| compound | symmetry | method | highest NQR line (Ge) [MHz] |
|---|---|---|---|
| trigonal LiYPt2Ge2 | P-3m1 | r2SCAN | 8.51 |